DFT results

Task: estimate the MACE-MPA-0+D3(BJ) (machine-learned potential) result for ZnScAlO4 in R3m.
Answer: elastic constant C44 50.57 GPa, Poisson's ratio (Hill average) 0.419, longitudinal speed of sound in a polycrystal 6.764 km/s, transverse speed of sound in a polycrystal 2.523 km/s and elastic Debye temperature 379.1 K

Task: estimate the MACE-MPA-0 (machine-learned potential) result for Th2PtAu3 in P-6m2.
Answer: elastic constant C44 12.13 GPa and Poisson's ratio (Hill average) 0.456

Task: estimate the SevenNet-l3i5 (machine-learned potential) result for NbGaPb2O6 in P4/mmm.
Answer: elastic constant C44 69.81 GPa

Task: estimate the PET-OMat-S (machine-learned potential) result for V2NbTiN4 in P3m1.
Answer: elastic constant C44 82.85 GPa

Q: What does PET-OMat-S (machine-learned potential) give for Sn2InPd in P-3m1?
A: The elastic constant C44 is 16.08 GPa, the Poisson's ratio (Hill average) is 0.392, the longitudinal speed of sound in a polycrystal is 3.027 km/s, the transverse speed of sound in a polycrystal is 1.276 km/s and the elastic Debye temperature is 147.1 K.

Task: estimate the MACE-MPA-0 (machine-learned potential) result for Ba2SrZr3O9 in P4/mmm.
Answer: elastic constant C44 73.39 GPa, Poisson's ratio (Hill average) 0.263, longitudinal speed of sound in a polycrystal 6.841 km/s, transverse speed of sound in a polycrystal 3.881 km/s and elastic Debye temperature 518.5 K

Q: What does r2SCAN meta-GGA give for ordered CdS0.5Se0.5 in P4/mmm?
A: The elastic constant C44 is 34.09 GPa.

Task: estimate the PET-OMAD-S+D3(BJ) (machine-learned potential) result for ordered GaTe0.75Se0.25 in P3m1.
Answer: elastic constant C44 14.34 GPa and Poisson's ratio (Hill average) 0.255

Task: estimate the PET-OMAD-S (machine-learned potential) result for RuTiHfN3 in P3m1.
Answer: elastic constant C44 159.6 GPa, Poisson's ratio (Hill average) 0.253, longitudinal speed of sound in a polycrystal 6.756 km/s, transverse speed of sound in a polycrystal 3.886 km/s and elastic Debye temperature 595.4 K

Task: estimate the DFT (PBEsol) result for ZrSiS in P4/nmm.
Answer: elastic constant C44 89.85 GPa, Poisson's ratio (Hill average) 0.221, longitudinal speed of sound in a polycrystal 7.306 km/s, transverse speed of sound in a polycrystal 4.373 km/s and elastic Debye temperature 564.9 K

Task: estimate the DFT (PBE) result for CsCl-type LaMg.
Answer: elastic constant C44 36.51 GPa, Poisson's ratio (Hill average) 0.245, longitudinal speed of sound in a polycrystal 3.803 km/s, transverse speed of sound in a polycrystal 2.211 km/s and elastic Debye temperature 232.1 K

Task: estimate the DFT (PBEsol) result for HgCuO2 in P3m1.
Answer: elastic constant C44 -2.46 GPa

Q: What does PET-OMat-S (machine-learned potential) give for Ni3Pt3Fe2 in P-4m2?
A: The elastic constant C44 is 120.5 GPa, the Poisson's ratio (Hill average) is 0.180, the longitudinal speed of sound in a polycrystal is 4.123 km/s, the transverse speed of sound in a polycrystal is 2.574 km/s and the elastic Debye temperature is 360.2 K.

Q: What does PET-OMat-S (machine-learned potential) give for ZrTaCSi in R3m?
A: The elastic constant C44 is 12.75 GPa and the Poisson's ratio (Hill average) is 0.403.

Q: What does MACE-MPA-0 (machine-learned potential) give for Hf3NbO8 in P4/mmm?
A: The elastic constant C44 is 51.62 GPa, the Poisson's ratio (Hill average) is 0.330, the longitudinal speed of sound in a polycrystal is 6.438 km/s, the transverse speed of sound in a polycrystal is 3.247 km/s and the elastic Debye temperature is 490.0 K.

Task: estimate the DFT (PBEsol) result for Pd.
Answer: elastic constant C44 75.77 GPa, Poisson's ratio (Hill average) 0.381, longitudinal speed of sound in a polycrystal 4.770 km/s, transverse speed of sound in a polycrystal 2.090 km/s and elastic Debye temperature 288.1 K
Measurements on it find a C44 of 71.37 GPa (single crystal, 293 K, ultrasonic), a Poisson's ratio of 0.39 (fcc), a longitudinal speed of sound of 4540 m/s (fcc, 293 K), a transverse speed of sound of 1.9 km/s (fcc) and a Debye temperature of 275 K (fcc, calorimetric, approximate).